Computed values

| formula | space group | method | remark | ΔH_mix relative to BaCoS2O8 (C2/m) and BaCoSe2O8 (C2/m) [meV/atom] |
|---|---|---|---|---|
| monoclinic BaCoSeSO8 | Cm, No. 8 | HSE | doubtful: it includes the strain energy of another functional's geometry | 5.208 |